First-principles data

crystal, symmetry, functional, result
MnFrTe2, C2/c, r2SCAN+rVV10, absolute value of the spin moment μ_S at the Mn site (SOC included) 3.99 μ_B; total spin mag. moment incl. SO coupling 4.02 μB per formula unit
NaScPuBr6, P-31c, r2SCAN+U, absolute value of the spin moment μ_S at the Sc site (SOC included) 0.31 μ_B; absolute value of the spin moment μ_S at the Pu site (SOC included) 5.09 μ_B; total spin mag. moment incl. SO coupling 5.86 μB per formula unit
SnCuH2F8, P-1, r2SCAN+rVV10, absolute value of the spin moment μ_S at the Cu site (SOC included) 0.78 μ_B; total spin mag. moment incl. SO coupling 1.00 μB per formula unit
ZrMnTe3, P21/m, r2SCAN+rVV10, absolute value of the spin moment μ_S at the Mn site (SOC included) 4.34 μ_B
MnPb2BaBr8, P2/m, r2SCAN+U+rVV10, absolute value of the spin moment μ_S at the Mn site (SOC included) 4.56 μ_B
Fe2TlBr8, C2/m, r2SCAN+U+rVV10, absolute value of the spin moment μ_S at the Tl site (SOC included) 0.19 μ_B; absolute value of the spin moment μ_S at the Fe site (SOC included) 3.82 μ_B; absolute value of the spin moment μ_S at the Br site (SOC included) 0.09 μ_B
CaPuV2O8, I-4m2, r2SCAN+U, absolute value of the spin moment μ_S at the Pu site (SOC included) 3.41 μ_B; total spin mag. moment incl. SO coupling 3.84 μB per formula unit
Ir2FeY2, Immm, r²SCAN, absolute value of the spin moment μ_S at the Fe site (SOC included) 3.05 μ_B; absolute value of the spin moment μ_S at the Ir site (SOC included) 0.24 μ_B
Ra2CuPoO6, I4/mmm, r2SCAN+U, absolute value of the spin moment μ_S at the Cu site (SOC included) 0.65 μ_B
YbFeO2H2Cl2, Cm, r2SCAN+U+rVV10, absolute value of the spin moment μ_S at the Fe site (SOC included) 3.43 μ_B; total spin mag. moment incl. SO coupling 3.95 μB per formula unit
NpB3H12, Fm-3c, r²SCAN, absolute value of the spin moment μ_S at the Np site (SOC included) 3.29 μ_B; total spin mag. moment incl. SO coupling 3.89 μB per formula unit
CuPaBO5, C2/c, r²SCAN, absolute value of the spin moment μ_S at the Cu site (SOC included) 0.66 μ_B
Np3Li2NaS6, C2/m, r²SCAN, absolute value of the spin moment μ_S at the Np site (SOC included) 3.48 μ_B; total spin mag. moment incl. SO coupling 11.62 μB per formula unit
SnNiGdLi, F-43m, r²SCAN, absolute value of the spin moment μ_S at the Gd site (SOC included) 7.06 μ_B
Pu3PdK4O12, Im-3m, r2SCAN+U, absolute value of the spin moment μ_S at the Pd site (SOC included) 1.05 μ_B; absolute value of the spin moment μ_S at the Pu site (SOC included) 2.02 μ_B; total spin mag. moment incl. SO coupling 7.66 μB per formula unit
Mo4UNa4O16, I41/a, r2SCAN+U, absolute value of the spin moment μ_S at the U site (SOC included) 1.59 μ_B; total spin mag. moment incl. SO coupling 1.87 μB per formula unit
K2PbCu(NO2)6, Fmmm, r2SCAN+U, absolute value of the spin moment μ_S at the Cu site (SOC included) 0.55 μ_B
UCCl, C2/m, r2SCAN+rVV10, absolute value of the spin moment μ_S at the U site (SOC included) 1.61 μ_B
PuRbBr6, C2/m, r2SCAN+rVV10, absolute value of the spin moment μ_S at the Pu site (SOC included) 3.24 μ_B
Pa2CeCs2Se6, C2/m, r2SCAN+rVV10, absolute value of the spin moment μ_S at the Ce site (SOC included) 1.08 μ_B; absolute value of the spin moment μ_S at the Pa site (SOC included) 1.10 μ_B; total spin mag. moment incl. SO coupling 3.83 μB per formula unit
C36 Fe2Hf, P63/mmc, r²SCAN, absolute value of the spin moment μ_S at the Hf site (SOC included) 0.57 μ_B; absolute value of the spin moment μ_S at the Fe site (SOC included) 2.49 μ_B; total spin mag. moment incl. SO coupling 3.73 μB per formula unit
AlAuV6, Pm-3, r²SCAN, absolute value of the spin moment μ_S at the V site (SOC included) 1.01 μ_B
Y6MnTe2, P-62m, r2SCAN+rVV10, absolute value of the spin moment μ_S at the Y site (SOC included) 0.24 μ_B; absolute value of the spin moment μ_S at the Mn site (SOC included) 3.61 μ_B; total spin mag. moment incl. SO coupling 0.28 μB per formula unit
Pu2CeO4, Fd-3m, r2SCAN+U, absolute value of the spin moment μ_S at the Ce site (SOC included) 1.11 μ_B; absolute value of the spin moment μ_S at the Pu site (SOC included) 4.34 μ_B; total spin mag. moment incl. SO coupling 11.67 μB per formula unit